DFT results

Crystal	Symmetry	Theory	Result	observed
Ba2OSe	#31	r2SCAN+rVV10 shifted to the HSE06 gap	long-wavelength refractive index 2.13; ion-clamped dielectric constant 4.52; index of refraction at 589 nm 2.22; birefringence Δn at long wavelengths 0.037; Δn at 589 nm 0.028; Abbe number (ν_d) 14	-
SrMn3O(PO4)3	#11	r2SCAN+U shifted to the HSE06 gap	long-wavelength refractive index 1.86; ion-clamped dielectric constant 3.45; index of refraction at 589 nm 1.94; birefringence Δn at long wavelengths 0.176; Δn at 589 nm 0.232; lowest photon energy with direct absorption coefficient α_dir ≥ 1 μm⁻¹ 2.72 eV	-
cyanochroite (K2Cu(SO4)2·6H2O)	-	r2SCAN shifted to the HSE06 gap	long-wavelength refractive index 1.47; ion-clamped dielectric constant 2.16; index of refraction at 589 nm 1.48; birefringence Δn at long wavelengths 0.008; Δn at 589 nm 0.008; Abbe number (ν_d) 98	refractive index = 1.4811 (single crystal, at 656 nm, least principal value), size of the birefringence = 0.0184 (monoclinic Tutton's salt, single crystal, at 589 nm)
C10H19N2O5P	#2	r2SCAN+rVV10 shifted to the HSE06 gap	long-wavelength refractive index 1.60; ion-clamped dielectric constant 2.56; index of refraction at 589 nm 1.61; birefringence Δn at long wavelengths 0.088; Δn at 589 nm 0.093; Abbe number (ν_d) 64	-
LiTlI4	#82	r2SCAN shifted to the HSE06 gap + SOC	long-wavelength refractive index 2.26; ion-clamped dielectric constant 5.10; index of refraction at 589 nm 2.77; birefringence Δn at long wavelengths 0.006; Δn at 589 nm 0.055; lowest photon energy with direct absorption coefficient α_dir ≥ 1 μm⁻¹ 1.88 eV	-
Cu2NiSnSe4	#1	r2SCAN shifted to the HSE06 gap	long-wavelength refractive index 4.01; ion-clamped dielectric constant 16.0; index of refraction at 589 nm 2.77; birefringence Δn at long wavelengths 0.227; Δn at 589 nm 0.148; lowest photon energy with direct absorption coefficient α_dir ≥ 1 μm⁻¹ 1.05 eV	-
Na3UI2Cl6	C2/m	r2SCAN+U shifted to the HSE06 gap	long-wavelength refractive index 1.92; ion-clamped dielectric constant 3.69; index of refraction at 589 nm 1.93; birefringence Δn at long wavelengths 0.152; Δn at 589 nm 1.093; lowest photon energy with direct absorption coefficient α_dir ≥ 1 μm⁻¹ 1.75 eV	-
Dy5(BO3)2F9	#15	r2SCAN shifted to the HSE06 gap	long-wavelength refractive index 1.68; ion-clamped dielectric constant 2.81; index of refraction at 589 nm 1.69; birefringence Δn at long wavelengths 0.027; Δn at 589 nm 0.028; Abbe number (ν_d) 81	-
LiCrP2O7	#4	r2SCAN+U shifted to the HSE06 gap	long-wavelength refractive index 1.67; ion-clamped dielectric constant 2.78; index of refraction at 589 nm 1.68; birefringence Δn at long wavelengths 0.031; Δn at 589 nm 0.035; Abbe number (ν_d) 52	-
YCuSnTe3	#62	r2SCAN+rVV10 shifted to the HSE06 gap	long-wavelength refractive index 3.70; ion-clamped dielectric constant 13.7; index of refraction at 589 nm 5.12; birefringence Δn at long wavelengths 0.128; Δn at 589 nm 0.144; lowest photon energy with direct absorption coefficient α_dir ≥ 1 μm⁻¹ 1.81 eV	-
SrSF	#64	r2SCAN shifted to the HSE06 gap	long-wavelength refractive index 1.92; ion-clamped dielectric constant 3.70; index of refraction at 589 nm 1.98; birefringence Δn at long wavelengths 0.206; Δn at 589 nm 0.241; Abbe number (ν_d) 24	-
AuSb2H4F16	P-1	r2SCAN+rVV10 shifted to the HSE06 gap	long-wavelength refractive index 1.48; ion-clamped dielectric constant 2.20; index of refraction at 589 nm 1.49; birefringence Δn at long wavelengths 0.062; Δn at 589 nm 0.067; Abbe number (ν_d) 64	-
BaSiO3	#14	r2SCAN shifted to the HSE06 gap	long-wavelength refractive index 1.70; ion-clamped dielectric constant 2.88; index of refraction at 589 nm 1.71; birefringence Δn at long wavelengths 0.006; Δn at 589 nm 0.007; Abbe number (ν_d) 62	BaSiO3 (P212121): refractive index = 1.67
C17H16HgO2S2	P21	r2SCAN+rVV10 shifted to the HSE06 gap	long-wavelength refractive index 1.97; ion-clamped dielectric constant 3.87; index of refraction at 589 nm 2.09; birefringence Δn at long wavelengths 0.118; Δn at 589 nm 0.117; Abbe number (ν_d) 7.7	-
K3CdNi2F9	#164	r2SCAN+U shifted to the HSE06 gap	long-wavelength refractive index 1.51; ion-clamped dielectric constant 2.27; index of refraction at 589 nm 1.52; birefringence Δn at long wavelengths 0.002; Δn at 589 nm 0.003; Abbe number (ν_d) 67	-
scheelite-type LiBiF4	-	r2SCAN shifted to the HSE06 gap + SOC	long-wavelength refractive index 1.72; ion-clamped dielectric constant 2.95; index of refraction at 589 nm 1.75; birefringence Δn at long wavelengths 0.025; Δn at 589 nm 0.025; Abbe number (ν_d) 35	-
BeNiPdO4	#74	r2SCAN+U shifted to the HSE06 gap	long-wavelength refractive index 2.54; ion-clamped dielectric constant 6.45; index of refraction at 589 nm 2.81; birefringence Δn at long wavelengths 0.083; Δn at 589 nm 0.133; lowest photon energy with direct absorption coefficient α_dir ≥ 1 μm⁻¹ 2.27 eV	-
CdS2O6F2	#147	r2SCAN+rVV10 shifted to the HSE06 gap	long-wavelength refractive index 1.54; ion-clamped dielectric constant 2.37; index of refraction at 589 nm 1.55; birefringence Δn at long wavelengths 0.056; Δn at 589 nm 0.059; Abbe number (ν_d) 80	-
Gd4N2SeS2	#12	r2SCAN shifted to the HSE06 gap	long-wavelength refractive index 2.48; ion-clamped dielectric constant 6.13; index of refraction at 589 nm 2.64; birefringence Δn at long wavelengths 0.043; Δn at 589 nm 0.065; lowest photon energy with direct absorption coefficient α_dir ≥ 1 μm⁻¹ 3.09 eV	-
CsLiPbBr4	#11	r2SCAN shifted to the HSE06 gap + SOC	long-wavelength refractive index 1.97; ion-clamped dielectric constant 3.89; index of refraction at 589 nm 2.06; birefringence Δn at long wavelengths 0.103; Δn at 589 nm 0.118; Abbe number (ν_d) 15	-
MnHfO4	P2/c	r2SCAN+U shifted to the HSE06 gap	long-wavelength refractive index 2.38; ion-clamped dielectric constant 5.66; index of refraction at 589 nm 2.49; birefringence Δn at long wavelengths 0.132; Δn at 589 nm 0.150; Abbe number (ν_d) 17	-
Cs2LiPdF6	#12	r2SCAN shifted to the HSE06 gap	long-wavelength refractive index 1.59; ion-clamped dielectric constant 2.54; index of refraction at 589 nm 1.62; birefringence Δn at long wavelengths 0.057; Δn at 589 nm 0.061; lowest photon energy with direct absorption coefficient α_dir ≥ 1 μm⁻¹ 2.65 eV	-
6H-RbMgCl3	P63/mmc	r2SCAN+rVV10 shifted to the HSE06 gap	long-wavelength refractive index 1.67; ion-clamped dielectric constant 2.81; index of refraction at 589 nm 1.69; birefringence Δn at long wavelengths 0.002; Δn at 589 nm 0.002; Abbe number (ν_d) 52	-
C20H30Cl2O2P2Pt	P-1	r2SCAN+rVV10 shifted to the HSE06 gap	long-wavelength refractive index 1.78; ion-clamped dielectric constant 3.16; index of refraction at 589 nm 1.82; birefringence Δn at long wavelengths 0.177; Δn at 589 nm 0.202; Abbe number (ν_d) 28	-
Na2SnSiS4	Pmn21	r2SCAN+rVV10 shifted to the HSE06 gap	long-wavelength refractive index 2.33; ion-clamped dielectric constant 5.44; index of refraction at 589 nm 2.53; birefringence Δn at long wavelengths 0.339; Δn at 589 nm 0.556; Abbe number (ν_d) 7.2	-
ordered Zr0.5Ti0.5O2	#18	r2SCAN shifted to the HSE06 gap	long-wavelength refractive index 2.24; ion-clamped dielectric constant 5.01; index of refraction at 589 nm 2.31; birefringence Δn at long wavelengths 0.100; Δn at 589 nm 0.118; Abbe number (ν_d) 24	Zr0.5Ti0.5O2 (Pbcn): refractive index = 2.2 (film, at 500 nm)
CaGaNbO5	#15	r2SCAN shifted to the HSE06 gap	long-wavelength refractive index 1.99; ion-clamped dielectric constant 3.96; index of refraction at 589 nm 2.04; birefringence Δn at long wavelengths 0.031; Δn at 589 nm 0.042; Abbe number (ν_d) 28	-
ScF3	R-3c	r2SCAN shifted to the HSE06 gap	long-wavelength refractive index 1.43; ion-clamped dielectric constant 2.04; index of refraction at 589 nm 1.44; birefringence Δn at long wavelengths 0.001; Δn at 589 nm 0.001; Abbe number (ν_d) 76	ScF3 (Pm-3m): refractive index = 1.401 (at 589 nm, only one index listed)
Li2MgGeO4	#31	r2SCAN shifted to the HSE06 gap	long-wavelength refractive index 1.65; ion-clamped dielectric constant 2.73; index of refraction at 589 nm 1.67; birefringence Δn at long wavelengths 0.006; Δn at 589 nm 0.007; Abbe number (ν_d) 53	-
C9H6CoN8O2	#5	r2SCAN+rVV10 shifted to the HSE06 gap	long-wavelength refractive index 1.84; ion-clamped dielectric constant 3.40; index of refraction at 589 nm 1.90; birefringence Δn at long wavelengths 0.391; Δn at 589 nm 0.408; Abbe number (ν_d) 20	-
Cs2Mg(SeO3)2	#166	r2SCAN shifted to the HSE06 gap	long-wavelength refractive index 1.78; ion-clamped dielectric constant 3.16; index of refraction at 589 nm 1.80; birefringence Δn at long wavelengths 0.117; Δn at 589 nm 0.126; Abbe number (ν_d) 43	-
C9H12N6OS	#2	r2SCAN+rVV10 shifted to the HSE06 gap	long-wavelength refractive index 1.76; ion-clamped dielectric constant 3.09; index of refraction at 589 nm 1.80; birefringence Δn at long wavelengths 0.310; Δn at 589 nm 0.350; Abbe number (ν_d) 26	-